Calculated properties

| Compound | Space group | System | Theory | Mean distance to the nearest neighbour [Å] | Distance between the film's outermost nuclei [Å] | Shortest distance between two atoms [Å] |
|---|---|---|---|---|---|---|
| ordered In₀.₅Sc₀.₅N | Pna2₁ | (010) facet, 10.6 Å film | PBEsol | 2.063 | 8.831 | 1.991 |
| CoNiSi₄ | C2/m | (001) facet, 6.4 Å film | PBEsol | 2.282 | 5.370 | 2.247 |
| zinc blende boron nitride | - | (110) facet, 15.3 Å film | r2SCAN | 1.536 | 14.03 | 1.453 |
| ScCu₂AlO₄ | P-3m1 | (11-20) facet, 6.0 Å film | LDA | 1.823 | 4.627 | 1.769 |